Computed values

With PBEsol, we obtain for SrCa3Te3S [Amm2] (remark: doubtful) an electron effective mass of 0.34 m_e.
With HSE06, we obtain for gadolinium orthogallate (GdGaO3) [C2/m] an electron effective mass of 0.38 m_e.
Calculations on Ca4Cl5F3 [Pm] with WC yield an electron effective mass of 1.12 m_e.
With GLLB-SC, we obtain for Sr2CAs2BrI [Cm] (remark: doubtful) an electron effective mass of 3.50 m_e.
With r2SCAN, we obtain for Sr4Zr3PbO12 [Im-3m] an electron effective mass of 0.37 m_e.
Calculations on GaAl2BN4 [R3m] with TASK yield an electron effective mass of 0.39 m_e.
Calculations on AgAuInBS4 [I-4] with GAM yield an electron effective mass of 0.15 m_e.
With mBEEF, we obtain for magnesium hexafluorotitanate (MgTiF6) [Fm-3m] (remark: doubtful) an electron effective mass of 6.64 m_e.
With r2SCAN, we obtain for Pb2Sn2S3Te [Cm] an electron effective mass of 0.15 m_e.
With WC, we obtain for KCuS [Cmcm] an electron effective mass of 0.18 m_e.
Calculations on Al2BiSbO8 [Cmmm] with PBEsol yield an electron effective mass of 0.19 m_e.
With WC, we obtain for RbSrH2F [P4/mmm] an electron effective mass of 0.45 m_e.
Calculations on CsRb4I2Cl3 [Immm] with r2SCAN+D3(BJ)-ATM yield an electron effective mass of 0.41 m_e.
Calculations on Ga6N5P [P31m] with r2SCAN+rVV10 yield an electron effective mass of 0.17 m_e.
With optB88-vdW, we obtain for Li2MgCdN2 [R3m] an electron effective mass of 0.10 m_e.
With r2SCAN, we obtain for CsLiCd3O4 [Cm] an electron effective mass of 0.27 m_e.
With vdW-DF, we obtain for Cu2CaSnSSe3 [Cm] an electron effective mass of 0.16 m_e.
Calculations on Al2CF2 [P-3m1] with LDA yield an electron effective mass of 0.47 m_e.
With sX-LDA, we obtain for ScBr2I [C2/m] an electron effective mass of 0.90 m_e.
With PBEsol, we obtain for Na2MoOF5 [I4mm] (remark: doubtful) an electron effective mass of 6.16 m_e.
Calculations on SrHfP2O8 [P-3] with PBEsol yield an electron effective mass of 0.67 m_e.
With MGGAC, we obtain for K3WO3F3 [R3] an electron effective mass of 3.06 m_e.
Calculations on CuGaSTe [I2_12_12_1] with LDA (remark: doubtful: the gap is so narrow that the bands may be inverted) yield an electron effective mass of 0.06 m_e.
Calculations on strontium pyrovanadate (Sr2V2O7) [C2/m] with vdW-DF-C09 (remark: doubtful) yield an electron effective mass of 2.62 m_e.